DFT results

compound, space group, theory, remark, alloy formation enthalpy from the I-4 parent compounds Ag2ZnCl4 and Au2ZnCl4 [meV per atom]
AgAuZnCl4, I-4, HSE06, doubtful: it includes the strain energy of another functional's geometry, -1.952